MnNi3Rh4 in Pmma by r²SCAN → number of electrons in occupied 3d states per Mn atom 5.5, centre of gravity of the occupied Mn 3d states with respect to the Fermi energy -2.92 eV, number of electrons in occupied 3d states per Ni atom 8.7, centre of gravity of the occupied Ni 3d states with respect to the Fermi energy -2.17 eV, number of electrons in occupied 4d states per Rh atom 8.3, centre of gravity of the occupied Rh 4d states with respect to the Fermi energy -2.91 eV
In3SCl7 in P3m1 by r2SCAN+rVV10 → number of electrons in occupied 5s states per In atom 0.8, occupied In 5s band center relative to the valence band maximum -5.74 eV, number of electrons in occupied 5p states per In atom 1.4, number of electrons in occupied 3p states per S atom 4.6, occupied S 3p band center relative to the valence band maximum -1.05 eV, number of electrons in occupied 3p states per Cl atom 5.4
Eu3VO6 in Cmc21 by r²SCAN → number of electrons in occupied 5d states per Eu atom 1.0, centre of gravity of the occupied Eu 5d states with respect to the Fermi energy -4.76 eV, number of electrons in occupied 4f states per Eu atom 6.6, centre of gravity of the occupied Eu 4f states with respect to the Fermi energy -0.58 eV, number of electrons in occupied 3d states per V atom 3.0, centre of gravity of the occupied V 3d states with respect to the Fermi energy -6.28 eV
La2PdAuGe2 in P-6m2 by r²SCAN → number of electrons in occupied 5d states per Au atom 9.5, centre of gravity of the occupied Au 5d states with respect to the Fermi energy -4.98 eV, number of electrons in occupied 4s states per Ge atom 1.4, centre of gravity of the occupied Ge 4s states with respect to the Fermi energy -8.30 eV, number of electrons in occupied 4p states per Ge atom 3.1, centre of gravity of the occupied Ge 4p states with respect to the Fermi energy -2.02 eV